DFT results

1. (100) surface of HfF4 with one extra HfF4 unit, reaction Hf(acac)* + 3 F* → HfF3(acac)(g) at the added Hf atom (originally bonded to 6 F), 1.52 nm² cell: ωB97M-V//r2SCAN+rVV10 (remark: not checked against measurements) energy to desorb the etch product 2.91 eV
2. β-ZrF4(100) with one ZrF4 adunit, reaction Zr(Me2amd)3* + F* → ZrF(Me2amd)3(g) (Me2amd = N,N'-dimethylacetamidinate) at the added Zr atom (originally bonded to 6 F), 1.54 nm² cell: r2SCAN+rVV10 (remark: not checked against measurements; a state may be metastable) energy to desorb the etch product 2.70 eV
3. fluorinated wurtzite ZnO(10-10), with 11.9 F per nm², reaction Zn(CH3COO)2* → Zn vacancy + Zn(CH3COO)2(g) at a top Zn atom (originally bonded to 4 F and 1 O), 1.34 nm² cell: r2SCAN+rVV10 (remark: not checked against measurements; the surface is metastable, as it has a lower form) energy to desorb the etch product 3.58 eV
4. ScF3(100) (5-fold-coordinated site), reaction Sc(Me2amd)* + 2 F* → Sc vacancy + ScF2(Me2amd)(g) (Me2amd = N,N'-dimethylacetamidinate) at a top Sc atom (originally bonded to 5 F), 1.62 nm² cell: ωB97M-V//r2SCAN+rVV10 (remark: not checked against measurements; the vacancy's form may be peculiar to r2SCAN+rVV10) energy to desorb the etch product 5.60 eV
5. HfF4(100) surface, reaction Hf(CH3)4* → Hf vacancy + Hf(CH3)4(g) at a top Hf atom (originally bonded to 6 F), 1.52 nm² cell: r2SCAN+rVV10 (remark: not checked against measurements) energy to desorb the etch product 2.34 eV
6. fluorinated bixbyite In2O3(111) with 3.4 F/nm², reaction In(acac)3* → In vacancy + In(acac)3(g) at a top In atom (originally bonded to 3 O and 3 F), 1.78 nm² cell: RPBE//r2SCAN+rVV10 (remark: not checked against measurements; a state may be metastable) energy to desorb the etch product -1.11 eV
7. amorphous AlOF, reaction Al(hfac)2* + F* → Al vacancy + AlF(hfac)2(g) at a top Al atom (originally bonded to 4 F and 2 O), in a rebuilt form of the surface, 1.39 nm² cell: r2SCAN+rVV10 (remark: not checked against measurements; a state may be metastable; one site of one small amorphous model) energy to desorb the etch product 4.27 eV
8. InF3(01-12) surface, reaction In(py)2* + 3 F* → In vacancy + InF3(py)2(g) (py = pyridine) at a top In atom (originally bonded to 6 F), 1.17 nm² cell: rev-vdW-DF2//r2SCAN+rVV10 (remark: not checked against measurements; a state may be metastable; crowded by its periodic images) energy to desorb the etch product 3.65 eV
9. SnF4(001) surface, reaction SnI* + 3 F* → Sn vacancy + SnF3I(g) at a top Sn atom (originally bonded to 6 F), 1.65 nm² cell: HSE06-D3(BJ)//r2SCAN+rVV10 (remark: not checked against measurements) energy to desorb the etch product 4.03 eV
10. bare α-Al2O3(0001), reaction Al(Me2amd)3* + 3 H* (on O) → Al vacancy holding 3 H + Al(Me2amd)3(g) (Me2amd = N,N'-dimethylacetamidinate) at a top Al atom (originally bonded to 3 O), 1.37 nm² cell: rev-vdW-DF2//r2SCAN+rVV10 (remark: not checked against measurements; a state may be metastable) energy to desorb the etch product 3.79 eV
11. fluorinated monoclinic HfO2(-111), with 18.3 F per nm², reaction Hf(CH3CN)2* + 4 F* → Hf vacancy + HfF4(CH3CN)2(g) at a top Hf atom (originally bonded to already come out onto the surface, 6.3 Å from its site, and has 6 F), in a rebuilt form of the surface, 1.31 nm² cell: r2SCAN+rVV10 (remark: not checked against measurements; the surface has many rebuilt forms, and lower ones may exist; the surface is metastable, as it has a lower form) energy to desorb the etch product 4.44 eV
12. α-AlF3(01-12), five-coordinated site, reaction Al(acac)3* → Al vacancy + Al(acac)3(g) at a top Al atom (originally bonded to 5 F), 1.92 nm² cell: r2SCAN+rVV10 (remark: not checked against measurements; a state may be metastable) energy to desorb the etch product 3.91 eV
13. Ir(111) (one adatom), reaction IrCl2(PMe3)* → IrCl2(PMe3)(g) at the added Ir atom (originally bonded to 3 Ir), 1.59 nm² cell: rev-vdW-DF2//r2SCAN+rVV10 (remark: not checked against measurements; a state may be metastable) energy to desorb the etch product 3.87 eV
14. fluorinated β-Ga2O3(010), with 11.6 F per nm², reaction Ga(CH3)2* + F* → Ga vacancy + GaF(CH3)2(g) at a top Ga atom (originally bonded to 3 F and 2 O), 1.37 nm² cell: RPBE//r2SCAN+rVV10 (remark: not checked against measurements; a state may be metastable; the surface is metastable, as it has a lower form) energy to desorb the etch product 2.05 eV
15. NiCl2(10-14) surface, reaction Ni(tfac)2* → Ni vacancy + Ni(tfac)2(g) (tfac = trifluoroacetylacetonate) at a top Ni atom (originally bonded to 5 Cl), 1.44 nm² cell: HSE06-D3(BJ)//r2SCAN+rVV10 (remark: not checked against measurements; another spin state is close in energy) energy to desorb the etch product 2.25 eV
16. fluorinated anatase TiO2(101), with 10.3 F per nm², reaction Ti(hfac)* + 3 F* → Ti vacancy + TiF3(hfac)(g) at a top Ti atom (originally bonded to 4 O and 2 F), 1.16 nm² cell: HSE06-D3(BJ)//r2SCAN+rVV10 (remark: not checked against measurements) energy to desorb the etch product 3.54 eV